Calculated properties

Compound & Space group & Functional & Result \\
\hline
C$_{15}$H$_{6}$BrF$_{4}$N & P$\bar{1}$ & r²SCAN+rVV10 & average QTAIM charge of C 0.23 e; average QTAIM charge of H 0.08 e; average QTAIM charge of N -1.28 e; average QTAIM charge of Br 0.08 e; average QTAIM charge of F -0.68 e \\
Bi$_{2}$TeO$_{6}$ & Cmce & DFT-r2SCAN & average QTAIM charge of Bi 2.01 e; average QTAIM charge of Te 3.46 e; average QTAIM charge of O -1.25 e \\
Rb5ScO4 & Pmmn & DFT-r2SCAN & average QTAIM charge of Rb 0.79 e; average QTAIM charge of Sc 1.94 e; average QTAIM charge of O -1.48 e \\
C$_{14}$H$_{10}$F$_{6}$N$_{6}$ & C2/c & r²SCAN+rVV10 & average QTAIM charge of C 0.64 e; average QTAIM charge of H 0.09 e; average QTAIM charge of N -0.96 e; average QTAIM charge of F -0.67 e \\
YSBr & Pmmn & r²SCAN+rVV10 & average QTAIM charge of Y 2.06 e; average QTAIM charge of S -1.35 e; average QTAIM charge of Br -0.71 e \\
Y$_{5}$HfIr$_{6}$ & Cmmm & DFT-r2SCAN & average QTAIM charge of Y 1.69 e; average QTAIM charge of Hf 1.80 e; average QTAIM charge of Ir -1.71 e \\
C$_{16}$H$_{14}$CdN$_{6}$S$_{4}$ & P$\bar{1}$ & r²SCAN+rVV10 & average QTAIM charge of Cd 1.31 e; average QTAIM charge of C 0.26 e; average QTAIM charge of N -1.41 e; average QTAIM charge of H 0.17 e; average QTAIM charge of S 0.17 e \\
Cr$_{2}$Pu$_{3}$N$_{6}$ & I4/mmm & DFT-r2SCAN & average QTAIM charge of Cr 1.58 e; average QTAIM charge of Pu 1.96 e; average QTAIM charge of N -1.51 e \\